Simulation summary

According to r2SCAN+U, Mg1 Mn3 O8 Zn2 in P1 has an elastic stiffness constant C24 of -4.7 GPa, an elastic stiffness constant C25 of 10.8 GPa, an elastic stiffness constant C26 of -27.3 GPa, an elastic stiffness constant C34 of -43.0 GPa, an elastic stiffness constant C35 of -3.4 GPa and an elastic stiffness constant C36 of 2.0 GPa.